DFT results

amorphous SiO2 with 4.1 OH per nm², etch step (*O)Si(OH)3 + HF(g) → *OH + SiF(OH)3(g) (HF breaking the last Si-O back bond; once the site has reacted with 2 H2O), at the Si that starts bonded to O at 1.61, O at 1.61, O at 1.63 and O at 1.65 Å, whose 1.63 Å bond breaks, 1.45 nm² cell | r2SCAN+rVV10 (remark: one patch of a glass that a learned potential made; one site of one small amorphous model; the surface is metastable, as it has a lower form) | HOMO level of the slab before the etch step (E_vac = 0) -8.03 eV | LUMO level of the slab before the etch step (E_vac = 0) -1.81 eV | vacuum-aligned highest occupied level of the product slab, free of gaseous products -7.97 eV | position of the slab's lowest empty electronic level after the step and loss of any gaseous product (vacuum level set to zero) -1.53 eV
gas-phase reaction SiMe3(tBu) → SiHMe3 + Me2C=CH2 | r2SCAN-D4//PBE0-D3(BJ) (remark: not checked against measurements) | enthalpy of activation at 298 K (one step) 356.7 kJ/mol
the gas-phase dissociative ionization e⁻ + SiH2(SiMe3) → SiH2 + SiMe3⁺ + 2 e⁻ | CCSD(T)//ωB97X-D3(BJ) (remark: not checked against measurements) | minimum energy thermochemically required for the reaction at 0 K 8.79 eV
melt-quenched amorphous InGaZnO4 (quench rate 3 K/ps), Ga atom (bonded to 4 O; to 5 O without the defect; 3.78 Å from the defect) at interstitial H (charge -1; as a hydroxyl; nearest metals Ga at 2.4 Å, Zn at 2.5 Å, Ga at 2.5 Å, Zn at 2.7 Å and Zn at 2.8 Å) | HSE06 on r2SCAN geometries (remark: such values missed their lab check; a learned potential made the glass; it may ionize in a larger cell; metals trap two of the electrons, and in HSE06 such forms are almost never as stable as charge +1; includes a lasting rearrangement of the glass) | ⁷¹Ga C_Q -14.0 MHz
amorphous multicomponent oxide with In, Ga and Zn cations in a mole ratio of 5:1:3, In atom (bonded to 5 O; 3.97 Å from the defect) at an O vacancy (charge +2; the missing O was bonded to 1 Ga and 2 Zn; nearest metals Zn at 2.4 Å, Ga at 2.5 Å, Zn at 2.7 Å, Zn at 3.0 Å and Zn at 3.4 Å) | LAK on r2SCAN geometries (remark: such values missed their lab check, which had only other elements; a learned potential made the glass; includes a lasting rearrangement of the glass) | ¹¹⁵In C_Q 159 MHz
gaseous Cu(NH3)⁻, singlet, anion of: amminecopper | ωB97X-D3(BJ) (remark: the ion is at best metastable) | vibrational zero-point energy 0.962 eV | lowest harmonic frequency 127 cm^-1 | harmonic wavenumber of the highest-frequency mode 3579 cm^-1
bare W(110), reaction Mo(C6H6)2 → C12H11Mo* + H* (by C-H scission) at a full inhibitor layer of butanethiol (bound by BuSH → C4H9* + S* + ½ H2; 2.7 per nm²), less one molecule per cell,, 1.48 nm² cell | optB88-vdW//r2SCAN+rVV10 (remark: not checked against measurements; a spectator ligand has slipped on or left its metal; a structure isn't fully relaxed; other bonds change too; the inhibitors move aside, over an unknown barrier) | ΔE_rxn (separated reactants → adsorbed products) -2.72 eV
(10-11)-oriented, silicon-terminated hexagonal MoSi2 with an atomic hydrogen overlayer, surface cell area 1.07 nm² | rev-vdW-DF2 (remark: the surface itself rearranges) | eΦ at an adsorbate coverage of 23.4 per nm² 4.23 eV | mean Bader partial charge summed over each adsorbate, at 23.4 adsorbates per square nanometer -0.53 e
bare (100) face of TiN, surface N atom (bonded to 5 Ti, and to C of the adsorbate; 0.3 Å above the adsorbate-free surface's top heavy atom) beside intact adsorbed CF3COOH, coverage 0.86 × 10¹⁴ cm⁻² | r2SCAN on r2SCAN+rVV10 geometries (remark: at best metastable, as a reacted form is lower) | ground-state QTAIM charge of N -1.57 e | Q_Bader of N (final state, incl. core-hole charge) -1.34 e
the aqueous cleavage of the Si-Si bond of Si(SiH3)2(OH)-SiH3 (a cluster model of silicon) by HF2⁻, 2 further explicit waters, etchant at 1 mol/L, associative path | ωB97M-V/C-PCM//B3LYP-D4 (remark: this method missed its lab check) | ΔG of the reactant complex vs. separated reactants (25 °C) 18.4 kJ/mol | G_rel of the 1st TS (Si–F formation with 2-fold H transfer, 25 °C, separated reactants as reference) 58.1 kJ/mol | ΔG(INT1, adduct) at 25 °C relative to separated reactants 34.3 kJ/mol | ΔG_TS2 (Si-Si breaking, T = 25 °C, relative to the free reactants) 70.4 kJ/mol | Gibbs free energy of the second intermediate (bond cleaved, new group on the central atom) relative to the separated reactants at 25 °C 63.3 kJ/mol | relative Gibbs energy of the post-reaction complex (25 °C, separated reactants as zero) -94.7 kJ/mol
cubic BAs [F-43m], Sb on As's site, neutral | PBEsol (partly with r2SCAN force constants) + T-matrix (remark: not checked against measurements) | ν_res for phonon scattering 3.8 THz
isolated slab with 8 metal-atom layers built from bulk P42/nmc HfO2 in the (100) orientation, each surface loses 1 O per 37 Å² cell and gains 2 Cl per O lost, hkl referred to a 3.6 × 3.6 × 5.2 Å cell | r2SCAN on r2SCAN+rVV10 geometries (remark: not checked against measurements) | energy of the parent bulk crystal relative to the bulk monoclinic (P21/c) phase 147.5 meV per cation
clean Si(100)-p(2×2) with buckled dimers, C atom (bonded to 2 H, N and C; one of 2 alike) of intact adsorbed SiH3(NEt2), coverage 0.85 × 10¹⁴ cm⁻² | r2SCAN ΔSCF on r2SCAN+rVV10 geometries (remark: its lab check passed, but had no case like this; at best metastable, as a reacted form is lower) | C 1s XPS peak position on a binding-energy scale zeroed at the adsorbate-free surface's vacuum level and calibrated with one measured line 290.97 eV
V_O defect in the interface region of a-SiO2 on a-InGaZnO4, 1.6 Å into the a-SiO2 from interface 1 | TASK (remark: one site in one model; shallow levels aren't counted) | most stable defect charge state with the Fermi energy at the amorphous InGaZnO4 valence-band edge 2 e | charge state of lowest formation energy at the conduction band minimum of amorphous InGaZnO4 0.00 e
conversion of adsorbed CCCCHO and adsorbed oxygen into adsorbed CCCCO and adsorbed OH on Mo(110) | optB88-vdW//rev-vdW-DF2 (remark: the same calculation in rev-vdW-DF2 missed its lab check) | reaction barrier referenced to the separately adsorbed reactants 2.13 eV
CH4 adsorbed on CH3-precovered Ir(111) with 7.8 CH3 per nm², surface cell area 1.03 nm² | rev-vdW-DF2 | net Bader charge of the adsorbate 0.00 e | work function change upon adsorption, ΔΦ -0.01 eV | highest harmonic vibrational frequency of the adsorbate 3060 cm^-1
the gas-phase ion-pair formation e⁻ + SO2F → SOF⁺ + O⁻ + e⁻ | ωB97M-V//ωB97X-D3(BJ) (remark: not checked against measurements) | minimum energy thermochemically required for the reaction at 0 K 11.86 eV
Cu (copper) [Fm-3m, #225], freestanding 0.62-nm-thick (111)-oriented thin film, 3 monolayers, 300 K, transport along [1-21] | PBEsol on rescaled r2SCAN geometries (remark: not checked against measurements) | conductance per unit width in the ballistic limit 9.59 G₀/nm | area-normalized ballistic conductance 1.20 ×10¹⁵ S/m² | bulk-normalized ballistic conductance per area 1.06 | conductivity normalised by its bulk value at the same constant τ 1.05
Σ43 (335)[1-10] symmetric tilt grain boundary in CsCl-type NiAl | PBEsol (remark: not checked against measurements; a lower structure may exist; may depend on the cell's size) | grain boundary formation energy 0.905 J/m^2
a-Si3N4 slab terminated by NH2 (4.3 nm⁻²) and NH (4.3 nm⁻²), reaction NH2* + BuNH2 → C4H10N* + NH3 (BuNH2 = butylamine), 1.16 nm² supercell | rev-vdW-DF2//r2SCAN+rVV10 (remark: not checked against measurements; its edge-sharing tetrahedra may be unusually reactive; one patch of a glass that a learned potential made; the slab has a lower form) | ΔE_rxn (separated reactants → adsorbed products) -0.66 eV | ΔE_rxn (separated reactants → separated products) -0.21 eV | desorption energy of the gaseous by-product 0.45 eV
missing O atom with N added, near the boundary of amorphous Al2O3 on amorphous InGaZnO4, 1.6 Å into the a-InGaZnO4 from interface 2 | HISS (remark: one site in one model; not checked against measurements) | energy required to remove the N atom to a free neutral atom at fixed defect charge 0 3.70 eV | detachment energy of nitrogen as a free atom when the Fermi level lies at the conduction band edge of amorphous InGaZnO4 4.98 eV
the reaction Al(C2H5)F* → Al(C2H5)* + F* on Al/Co-terminated CoAl(110) | optB88-vdW//rev-vdW-DF2 (remark: the same calculation in rev-vdW-DF2 missed its lab check) | forward activation barrier from the adsorbed reactant 0.63 eV
gaseous GeH2(tBu)⁺, cation of: (tert-butyl)dihydridogermanium | ωB97M-V//ωB97X-D3(BJ) | spin multiplicity of the ground state 1
gas-phase reaction BiMe2(OMe) → BiMe2 + OMe | a collision-limit estimate on r2SCAN-D4//PBE0-D3(BJ) (remark: not checked against measurements) | log10 of an upper bound on the high-pressure rate constant in s⁻¹ at 200 °C -7.2 | log10 of an upper bound on the high-pressure rate constant in s⁻¹ at 300 °C -2.7 | log10 of an upper bound on the high-pressure rate constant in s⁻¹ at 400 °C 0.4